{"formula": "In4Ga3As6Sb", "sg": "R3m", "case": "neutral Sb-on-In antisite (site 4 of 4), 42-atom cell", "xc": "DFT-LDA", "theoretical gap between filled and empty levels [eV]": 0.000}
{"formula": "In₂NP", "sg": "P3m1, trigonal", "case": "C replacing N (site 2 of 4), 1 of 12 replaced", "xc": "PBE0", "theoretical gap between filled and empty levels [eV]": 0.000}
{"formula": "GeAs2Te4", "sg": "R-3m", "case": "Rh substituting for Te (3-fold site), 1 in 16", "xc": "DFT-LDA", "theoretical gap between filled and empty levels [eV]": 0.000}
{"formula": "SnGe₂Te₃", "sg": "Cm, monoclinic", "xc": "DFT (PBEsol)", "theoretical gap between filled and empty levels [eV]": 0.174}